First-principles data

With HSE, we obtain for the complex formed by La incorporated on the Hf sublattice and La incorporated on the Hf sublattice (La_Hf–La_Hf) in zircon-type hafnium silicate (charge -1, spin 1/2, about C2h symmetry, nucleus: Hf with 8 O at 2.07 to 2.33 Å, 4.51 Å from the atom with the most spin, mean of 2 alike) (remark: the isotropic part lacks core polarization) an A_iso(¹⁷⁷Hf) of -0.94 MHz and an axial part (A∥ − A_iso)/2 of the ¹⁷⁷Hf hyperfine tensor of 1.64 MHz.

Calculations on N on O's site next to Sn on Hf's site in monoclinic HfO2 (P21/c) (charge +2, spin 1/2, on the O site with 3 Hf at a mean 2.08 Å, about C1 symmetry, nucleus: Hf with 6 O at 2.05 to 2.23 Å and 1 N at 2.24 Å, 2.24 Å from the atom with the most spin) with HSE (remark: the isotropic part lacks core polarization) yield an A_iso(¹⁷⁷Hf) of -15.5 MHz and an axial part (A∥ − A_iso)/2 of the ¹⁷⁷Hf hyperfine tensor of -0.83 MHz.

Calculations on F on O's site next to Ti on Hf's site in HfZrO4 (Pc) (polar orthorhombic phase, Hf and Zr in alternate (001) planes, charge 0, spin 1/2, on the O site with 2 Hf and 1 Zr at a mean 2.11 Å, about C1 symmetry, nucleus: Hf with 7 O at 2.02 to 2.29 Å, 3.72 Å from the atom with the most spin) with DD-PBE0 on HSE06 geometries (remark: hardly checked against measurements for such a metal; the isotropic part lacks core polarization) yield an A_iso(¹⁷⁷Hf) of -0.91 MHz and an axial part (A∥ − A_iso)/2 of the ¹⁷⁷Hf hyperfine tensor of -0.12 MHz.